When a Cl–N defect pair (Cl_O–N_O) in monoclinic Ga₂O₃ (charge +1, spin 1/2, on the O site with 3 Ga at a mean 1.91 Å and the O site with 3 Ga at a mean 1.87 Å, about C1 symmetry) is calculated with PBEsol on HSE06 geometries, the total spin population on the Cl atoms is 0.01 electrons, the total spin population on the Ga atoms is -0.01 electrons, the total spin population on the N atoms is 0.80 electrons and the total spin population on the O atoms is 0.20 electrons.